Task: estimate the CCSD(T)//ωB97X-D3(BJ) result for the gas-phase ion-pair formation e⁻ + RuMe(CO) → RuMe⁻ + CO⁺ + e⁻ (remark: not checked against measurements; some of this molecule's thresholds have a large triples correction).
Answer: reaction threshold energy from thermochemistry at 0 K 15.23 eV

Task: estimate the CCSD(T)//ωB97X-D3(BJ) result for dissociative electron capture by gaseous TiOI to give TiI⁻ and atomic oxygen (remark: not checked against measurements; some of this molecule's thresholds have a large triples correction).
Answer: reaction threshold energy from thermochemistry at 0 K 5.88 eV

Q: What does CCSD(T)//ωB97X-D3(BJ) give for dissociative electron capture by gaseous RuHF2 to give RuF2⁻ and atomic hydrogen (remark: not checked against measurements)?
A: The reaction threshold energy from thermochemistry at 0 K is 0.30 eV.

Q: What does ωB97M-V//ωB97X-D3(BJ) give for the gas-phase dissociative ionization e⁻ + PMe2(NCO) → PMe(NCO) + CH3⁺ + 2 e⁻ (remark: not checked against measurements)?
A: The reaction threshold energy from thermochemistry at 0 K is 12.81 eV.

Q: What does PBE0-D3(BJ)//ωB97X-D3(BJ) give for the gas-phase dissociative ionization e⁻ + Al(SiMe3)Cl → AlCl⁺ + SiMe3 + 2 e⁻ (remark: not checked against measurements)?
A: The reaction threshold energy from thermochemistry at 0 K is 10.34 eV.

Task: estimate the r2SCAN-D4//ωB97X-D3(BJ) result for the gas-phase ion-pair formation e⁻ + SnCl3(NC4H8) → SnCl3⁻ + NC4H8⁺ (rearranged) + e⁻ (ligand: pyrrolidino) (remark: not checked against measurements).
Answer: reaction threshold energy from thermochemistry at 0 K 3.57 eV

Task: estimate the B2GP-PLYP-D3(BJ)//ωB97X-D3(BJ) result for the gas-phase dissociative ionization e⁻ + V(vinyl)Cl3 → V(vinyl)Cl2⁺ + Cl + 2 e⁻ (remark: not checked against measurements; a ground state's spin is unsure).
Answer: reaction threshold energy from thermochemistry at 0 K 11.44 eV

Task: estimate the r2SCAN-D4//ωB97X-D3(BJ) result for the gas-phase dissociative electron attachment e⁻ + GaMe2(CH2SiMe3) → GaMe(CH2SiMe3)⁻ + CH3 (remark: not checked against measurements).
Answer: reaction threshold energy from thermochemistry at 0 K 1.90 eV

Q: What does r2SCAN-D4//ωB97X-D3(BJ) give for the gas-phase dissociative electron attachment e⁻ + GeMe3(StBu) → GeMe3⁻ + StBu (remark: not checked against measurements)?
A: The reaction threshold energy from thermochemistry at 0 K is 2.11 eV.

Task: estimate the B2GP-PLYP-D3(BJ)//ωB97X-D3(BJ) result for the gas-phase dissociative ionization e⁻ + GaHEt2 → GaHEt + C2H5⁺ + 2 e⁻ (remark: not checked against measurements).
Answer: reaction threshold energy from thermochemistry at 0 K 11.04 eV

Q: What does B2GP-PLYP-D3(BJ)//ωB97X-D3(BJ) give for the gas-phase electron-impact dissociative ionization e + SnF3 → SnF2⁺ + F + 2e (remark: not checked against measurements)?
A: The reaction threshold energy from thermochemistry at 0 K is 13.61 eV.

Q: What does r2SCAN-D4//ωB97X-D3(BJ) give for the gas-phase dissociative ionization e⁻ + Ga(EtCp)Me → Ga(EtCp) + CH3⁺ + 2 e⁻ (remark: not checked against measurements)?
A: The reaction threshold energy from thermochemistry at 0 K is 10.46 eV.

Task: estimate the PBE0-D3(BJ)//ωB97X-D3(BJ) result for NO⁻ formation from W(CO)2(NO) by gas-phase DEA with loss of neutral W(CO)2 (remark: not checked against measurements).
Answer: reaction threshold energy from thermochemistry at 0 K 3.15 eV

Task: estimate the r2SCAN-D4//ωB97X-D3(BJ) result for the gas-phase ion-pair formation e⁻ + B(CH2SiMe3)Cl2 → BCl2⁻ + CH2SiMe3⁺ (rearranged) + e⁻ (remark: not checked against measurements).
Answer: reaction threshold energy from thermochemistry at 0 K 9.77 eV

Q: What does ωB97M-V//ωB97X-D3(BJ) give for the process ZnClI(g) + e⁻ → ZnI(g) + Cl⁺(g) + 2e⁻ (remark: not checked against measurements)?
A: The reaction threshold energy from thermochemistry at 0 K is 17.32 eV.

Q: What does ωB97M-V//ωB97X-D3(BJ) give for the gas-phase dissociative electron attachment e⁻ + Ta(NEt)F3 → Ta(NEt)F2 + F⁻ (remark: not checked against measurements)?
A: The reaction threshold energy from thermochemistry at 0 K is 3.14 eV.

Q: What does B2GP-PLYP-D3(BJ)//ωB97X-D3(BJ) give for the gas-phase dissociative ionization e⁻ + GeF4(OMe2) → GeF4 + Me2O⁺ + 2 e⁻ (remark: not checked against measurements)?
A: The reaction threshold energy from thermochemistry at 0 K is 10.29 eV.

Task: estimate the B2GP-PLYP-D3(BJ)//ωB97X-D3(BJ) result for the gas-phase dissociative electron attachment e⁻ + HfEt → Hf + C2H5⁻ (remark: not checked against measurements; an atom's spin-orbit lowering may be too small).
Answer: reaction threshold energy from thermochemistry at 0 K 3.07 eV

Task: estimate the r2SCAN-D4//ωB97X-D3(BJ) result for the gas-phase dissociative ionization e⁻ + CrO(OH) → Cr(OH)⁺ + O + 2 e⁻ (remark: not checked against measurements).
Answer: reaction threshold energy from thermochemistry at 0 K 13.46 eV

Task: estimate the CCSD(T)//ωB97X-D3(BJ) result for the gas-phase dissociative electron attachment e⁻ + Ir(OMe)2 → Ir(OMe)⁻ + OCH3 (remark: not checked against measurements; a ground state's spin is unsure).
Answer: reaction threshold energy from thermochemistry at 0 K 2.29 eV

Task: estimate the r2SCAN-D4//ωB97X-D3(BJ) result for the gas-phase dissociative ionization e⁻ + SeCl(NEtMe) → Se(NEtMe) + Cl⁺ + 2 e⁻ (remark: not checked against measurements).
Answer: reaction threshold energy from thermochemistry at 0 K 15.61 eV

Q: What does r2SCAN-D4//ωB97X-D3(BJ) give for the gas-phase electron-impact dissociative ionization e + TaH2F2 → TaH2F⁺ + F + 2e (remark: not checked against measurements)?
A: The reaction threshold energy from thermochemistry at 0 K is 14.60 eV.

Q: What does CCSD(T)//ωB97X-D3(BJ) give for dissociative electron capture by gaseous RhClBr2 to give RhClBr⁻ and atomic bromine (remark: not checked against measurements; a ground state's spin is unsure)?
A: The reaction threshold energy from thermochemistry at 0 K is -1.71 eV.

Task: estimate the PBE0-D3(BJ)//ωB97X-D3(BJ) result for the gas-phase dissociative ionization e⁻ + ZnEt(OH) → Zn(OH) + C2H5⁺ + 2 e⁻ (remark: not checked against measurements).
Answer: reaction threshold energy from thermochemistry at 0 K 11.01 eV